Computed values

Compound & Symmetry & Case & Theory & Remark & Result \\
\hline
TiV$_{2}$MoO$_{10}$ & P4mm & Cl atom occupying an O lattice site (Cl$_{\mathrm{O}}$) (next to 1 V), doped with 10% chlorine & PBEsol+U & - & theoretical energy of the lowest unoccupied state relative to the highest occupied state 1.071 eV \\
ordered SnS$_{1.25}$Se$_{0.75}$ & Pm & Nb atom occupying a Sn lattice site (Nb$_{\mathrm{Sn}}$) (site 1 of 4), doped with 25% niobium & PBE+D3(BJ) & - & a-axis length 6.516 Å; unit cell dimension b 3.678 Å; c 11.63 Å; mean distance between the dopant and its 6 nearest neighbours 2.530 Å; relative change in volume per atom -2.107 % \\
GeCSi$_{6}$ & Cm & (010)-oriented surface, 9.1 Å thick film & DFT (PBEsol) & - & vacuum work function 4.9 eV \\
K$_{3}$Pb & Pm$\bar{3}$m & - & MACE-MPA-0 (machine-learned potential) & - & V/N 48 Å³ per atom \\
KMnS$_{2}$ & C2/c & (001)-oriented surface, 7.3 Å thick film & DFT (PBE) & - & surface energy γ 0.5 J m-2 \\
rock-salt indium mononitride & - & - & DFT-LDA & doubtful & DOS within ~0.2 eV of E$_{F}$ 0.031 states/eV per atom \\
NiCu$_{2}$ & Fm$\bar{3}$m & (111)-oriented surface, 9.5 Å thick film & MEAM (force field) & - & surface energy γ 0.9 J m-2 \\
Ga$_{2}$ScN$_{3}$ & P6$_{3}$mc & Si atom occupying a N lattice site (Si$_{\mathrm{N}}$) (next to 3 Ga and 1 Sc), site fraction 1/24 & DFT (PBE) & - & a-axis length 3.336 Å; c 16.26 Å; mean distance between the dopant and its 4 nearest neighbours 2.405 Å; relative change in volume per atom 2.765 % \\
Pb2Si3C5 & C2 & - & DFT (PBE) & - & orientationally averaged effective hole mass (harmonic average) 0.534 m0; G$_{VRH}$ 119.9 GPa; aggregate Young's modulus Y (VRH) 286.2 GPa \\
diplatinum silicide (Pt$_{2}$Si) & I4/mmm & (100)-oriented surface, 9.8 Å thick film & DFT (PBEsol) & - & surface energy γ 1.8 J m-2 \\
YVO4 & I41/amd & neutral H interstitial, 36-atom cell & r2SCAN meta-GGA & - & total spin magnetic moment of the cell 1.002 Bohr magnetons; maximum spin magnetic moment on a single atom 0.877 Bohr magnetons \\
Fe3NiB2 & Fmm2 & - & SCAN & - & theoretical E$_{gap}$ 0.0 eV \\
CaSc$_{2}$CO$_{2}$ & I4/mmm & (100)-oriented surface, 5.9 Å thick film & DFT (PBE) & - & average distance from each atom to its closest neighbor 2.163 Å; distance between the top and bottom atomic planes of the slab 3.922 Å; shortest interatomic contact 2.063 Å \\
Sn$_{2}$SiGe$_{3}$ & P3m1 & - & PET-OMAD-S (machine-learned potential) & - & frequency of the lowest Γ-point optical mode (negative values denote imaginary frequencies) 37.80 1/cm \\
InAlO$_{3}$ & R3c & (11$\bar{2}$0)-oriented surface, 10.4 Å thick film & DFT (PBE) & - & E$_{vac}$ − E$_{CBM}$ 4.8 eV \\
SnSiO4 & I41/amd & (110) surface, 7.0 Å film & HSE06@PBE & - & ionization potential 9.2 eV \\
L12 yttrium trialuminide & - & - & DFT (PBE) & - & DOS within ~0.4 eV of E$_{F}$ 0.331 states/eV per atom \\
B2 CoFe & - & (110)-oriented surface, 12.1 Å thick film & DFT (PBE) & - & magnetic moment per atom 2.3 Bohr magnetons per atom \\
magnesium carbodiimide (MgCN$_{2}$) & C2/m & - & mBJ & - & orientationally averaged effective hole mass (harmonic average) 1.315 m0 \\
WMoS$_{2}$Se$_{2}$ & P$\bar{6}$m2 & neutral Se-on-Mo antisite defect (Se$_{\mathrm{Mo}}$), 24-atom simulation cell & DFT-LDA & - & theoretical energy of the lowest unoccupied state relative to the highest occupied state 0.000 eV \\
Tl$_{2}$Ti$_{2}$AsPSe$_{10}$ & Cm & 2D sheet, 1 monolayer & HSE06 hybrid DFT & - & ionization potential 6.2 eV \\
Rb$_{2}$SBr$_{3}$I$_{3}$ & R3m & Sr atom occupying a Rb lattice site (Sr$_{\mathrm{Rb}}$) (site 1 of 2), doped with 25% strontium & DFT (PBEsol) & - & a-axis length 7.656 Å; c 17.96 Å; mean distance between the dopant and its 12 nearest neighbours 3.688 Å; relative change in volume per atom 0.695 % \\
TlAs & F$\bar{4}$3m & (110)-oriented surface, 11.2 Å thick film & DFT (PBE) & - & surface energy γ 0.3 J m-2 \\
TaNb$_{2}$N$_{3}$ & - & (10$\bar{1}$0)-oriented film, t$_{film}$ ≈ 7 Å, surface ∥ parent {11-20}_hex, As replacing the outermost N & DFT (PBEsol) & - & vacuum work function 4.4 eV \\